Calculated properties

DFT (PBEsol) gives a neutral Al vacancy (site 2 of 2) in V12MnAl3 [Pmmm] (32-atom cell) an average DOS within approximately ±0.4 eV of the Fermi level of 1.216 states/eV per atom.

HSE06 hybrid DFT gives D024 TiPt$_3$ an average DOS within approximately ±0.4 eV of the Fermi level of 0.244 states/eV per atom.

HISS gives orthorhombic CrNi$_3$Mo$_4$B$_4$ [Aem2] an average DOS within approximately ±0.4 eV of the Fermi level of 0.397 states/eV per atom.

r2SCAN+SOC gives a neutral Au vacancy (5-fold site) in tetragonal Y$_2$Au$_3$AgGa$_4$ [P$\bar{4}$m2] (supercell of 30 atoms) an average DOS within approximately ±0.4 eV of the Fermi level of 0.451 states/eV per atom.

HSE06 hybrid DFT predicts that Ag on the Mg site (6-fold site) in orthorhombic CaMg$_4$Rh [Pmma] (sublattice concentration 1/16) has an average DOS within approximately ±0.4 eV of the Fermi level of 0.421 states/eV per atom.

optB86b-vdW gives Ru3CuAl8 [C2/m] an average DOS within approximately ±0.4 eV of the Fermi level of 0.255 states/eV per atom.

HISS gives Hf3RhCo2Al3 [P31m] an average DOS within approximately ±0.4 eV of the Fermi level of 0.344 states/eV per atom.

r2SCAN meta-GGA predicts that the neutral Y self-interstitial in hexagonal Y$_5$Ge$_3$ [P6$_3$/mcm] (supercell of 32 atoms) has an average DOS within approximately ±0.4 eV of the Fermi level of 0.678 states/eV per atom.

r2SCAN meta-GGA predicts that Cd on the Pd site (next to 4 Mg and 8 Pd) in tetragonal MgCoPd$_6$ [P4/mmm] (sublattice concentration 1/24) has an average DOS within approximately ±0.4 eV of the Fermi level of 0.797 states/eV per atom, a spin polarization near the Fermi level of -25.41 %, a total spin magnetic moment of the cell of 12.85 Bohr magnetons and a maximum local spin moment of 2.250 Bohr magnetons.

HSE06 hybrid DFT predicts that Sc substituting for Yb in Yb3PbO [Pm-3m] (16.7% Sc) has an average DOS within approximately ±0.4 eV of the Fermi level of 0.346 states/eV per atom.

MGGAC predicts that TiAl [I41/amd] has an average DOS within approximately ±0.4 eV of the Fermi level of 0.536 states/eV per atom.

OFR2 predicts that A15 Nb$_3$Au has an average DOS within approximately ±0.4 eV of the Fermi level of 1.171 states/eV per atom.

HISS predicts that tetragonal IrRh$_2$Pt [P4/mmm] has an average DOS within approximately ±0.4 eV of the Fermi level of 0.764 states/eV per atom.

N12 gives Ni substituting for Co (site 2 of 3) in Co5Al4Ge [P4/mmm] (1 in 20) an average DOS within approximately ±0.4 eV of the Fermi level of 0.541 states/eV per atom, a spin polarization near the Fermi level of 9.66 %, a total spin magnetic moment of the cell of 5.584 Bohr magnetons and a maximum local spin moment of 0.564 Bohr magnetons.

MS0 predicts that Se substituting for P in Cu2PS4 [I-42m] (1 in 8) has an average DOS within approximately ±0.4 eV of the Fermi level of 0.700 states/eV per atom.

HSE12 predicts that N on the S site (site 2 of 3) in monoclinic Ta$_2$PdS$_6$ [C2/m] (sublattice concentration 1/18) has an average DOS within approximately ±0.4 eV of the Fermi level of 0.093 states/eV per atom.

r2SCAN meta-GGA predicts that Mn substituting for Co in MgY2CoC [P4/mmm] (1 in 6) has an average DOS within approximately ±0.4 eV of the Fermi level of 0.507 states/eV per atom.

r2SCAN meta-GGA predicts that monoclinic Sr$_2$AuZn$_5$ [P2$_1$/m] has an average DOS within approximately ±0.4 eV of the Fermi level of 0.484 states/eV per atom.

BEEF-vdW gives B substituting for C in TiTa2C2 [C2/c] (1 in 12) an average DOS within approximately ±0.4 eV of the Fermi level of 0.504 states/eV per atom.

r2SCAN+SOC gives Cu substituting for Pd (next to 6 Ag and 6 Pd) in PtPd2Ag3 [P-3m1] (25% Cu) (remark: doubtful) an average DOS within approximately ±0.4 eV of the Fermi level of 0.468 states/eV per atom.

DFT (PBEsol) gives Ga on the Mn site (11-fold site) in hexagonal Mn$_2$Ge [P6$_3$/mmc] (sublattice concentration 1/24) an average DOS within approximately ±0.4 eV of the Fermi level of 0.900 states/eV per atom, a spin polarization near the Fermi level of -12.72 %, a total spin magnetic moment of the cell of 46.32 Bohr magnetons and a maximum local spin moment of 2.226 Bohr magnetons.

r2SCAN+rVV10 gives a neutral Sn-on-Ni antisite (next to 6 Sn and 3 Y) in YNiSn [P31m] (27-atom cell) an average DOS within approximately ±0.4 eV of the Fermi level of 0.374 states/eV per atom.

r2SCAN meta-GGA predicts that monoclinic Pd$_3$Rh$_4$PtAg$_4$ [Cm] has an average DOS within approximately ±0.4 eV of the Fermi level of 1.218 states/eV per atom and an energy relative to the composition-weighted average of RhPtAg and PdRhAg in their P2/m forms of -2.933 meV/atom.

DFT (PBEsol) gives a neutral N interstitial in Sc2ZrIr9 [P4/mmm] (24-atom cell) an average DOS within approximately ±0.4 eV of the Fermi level of 0.697 states/eV per atom.

HSE06 hybrid DFT gives neutral antisite Ta on the Co sublattice in cubic TaRuCoZn [F$\bar{4}$3m] (supercell of 32 atoms) an average DOS within approximately ±0.4 eV of the Fermi level of 0.263 states/eV per atom.

r2SCAN meta-GGA gives Zr on the W site in tetragonal MgWRh$_2$ [P4/mmm] (sublattice concentration 1/8) an average DOS within approximately ±0.4 eV of the Fermi level of 0.536 states/eV per atom.

HSE06 hybrid DFT predicts that a neutral Sn vacancy in monoclinic Ba$_3$Zn$_2$Sn$_2$ [C2/m] (supercell of 28 atoms) has an average DOS within approximately ±0.4 eV of the Fermi level of 0.489 states/eV per atom.

HSE06 hybrid DFT predicts that O on the N site (site 5 of 6) in trigonal Hf$_3$Zr$_2$TaN$_6$ [P3m1] (sublattice concentration 1/24) has an average DOS within approximately ±0.4 eV of the Fermi level of 0.227 states/eV per atom.

r2SCAN+rVV10 gives Mn on the Fe site in tetragonal FeNi$_2$W [P4/mmm] (doped with 12.5% manganese) an average DOS within approximately ±0.4 eV of the Fermi level of 0.741 states/eV per atom.

optB88-vdW predicts that the neutral Pd self-interstitial in trigonal Pd$_2$AuSe$_3$ [P$\bar{3}$m1] (supercell of 36 atoms) has an average DOS within approximately ±0.4 eV of the Fermi level of 0.365 states/eV per atom.

DFT-LDA gives 1T-vanadium diselenide an average DOS within approximately ±0.4 eV of the Fermi level of 0.742 states/eV per atom, a spin polarization near the Fermi level of 16.87 % and a maximum local spin moment of 0.655 Bohr magnetons.

vdW-DF-cx predicts that tetragonal LaYMg$_4$Cd$_2$ [P4/mmm] has an average DOS within approximately ±0.4 eV of the Fermi level of 0.447 states/eV per atom.